Computed values

Sn3Ge3Se3Te2S (Amm2) was studied in DFT-PBEsol, where its ΔHf equals -0.25 eV/atom.

Rb_Ba (site 1 of 3) in barium strontium oxide (Ba5SrO6) (C2/m) (1 in 10) was studied in SCAN (remark: doubtful), where its net spin magnetic moment per cell equals 1 Bohr magnetons.